Calculated properties

Crystal & Symmetry & System & Functional & Principal plasma energy ratio ħω_p,mid/ħω_p,max & Optical reflectivity at a wavelength of 633 nm [%] & Localized surface plasmon resonance quality factor −ε1/ε2 at 633 nm & CIE L* & a* value & CIE b* \\
\hline
MnSi2 & I4/mmm & wavelength: 633, thickness: 10 & DFT-r2SCAN & 0.80 & 46 & 0.00 & 74 & -1 & 3 \\